Calculated properties

the aqueous cleavage of the Si-N bond of Si(OH)3-NH2 (a cluster model of silicon nitride) by water, 6 further explicit waters, in pure water, associative path by ωB97M-V/SMD//B3LYP-D4 (remark: this method missed its lab check; the change with temperature is unreliable; ωB97M-V's Si-N barriers are far below those from measured etch rates) -> Gibbs energy barrier at 80 °C (largest rise from the reactants or any minimum reached first) 60.8 kJ/mol, log10 of the Eyring rate per bond in s⁻¹ (80 °C, in pure water) 3.9, Gibbs energy barrier at 160 °C (largest rise from the reactants or any minimum reached first) 77.4 kJ/mol, log10 of the Eyring rate per bond in s⁻¹ (160 °C, in pure water) 3.6